DFT results

Q: What does PBEsol give for Be<sub>3</sub>Hg<sub>2</sub>S<sub>3</sub>Te<sub>2</sub> (space group R3m)?
A: The near-Fermi-level density of states (DOS, window half-width ≈ 0.2 eV) is 0.113 states/eV per atom.